Simulation summary

We ran optPBE-vdW on K2N2F (C2/m, No. 12) and found that its volume is 19.0 Å³ per atom.
We ran PET-OMAD-S (machine-learned potential) on Nb6PtAu (Pm-3, No. 200) and found that its transverse speed of sound in a polycrystal is 2.412 km/s and its elastic Debye temperature is 313.0 K.
We ran DFT (PBEsol) on AuSnSb2 (Cmmm) (at 0.5 GPa) and found that its lattice constant a is 5.871 Å, its lattice constant b is 8.227 Å, its lattice constant c is 4.149 Å, its density is 9.267 g/cm³, its mean distance to the nearest neighbour is 2.806 Å and its shortest distance from Au to its first shell of neighbours is 2.763 Å.
We ran DFT-LDA on CaC2 (calcium carbide) (P42/mnm, No. 136) and found that its lowest optical phonon at the zone centre (negative if imaginary) is -103.7 cm⁻¹.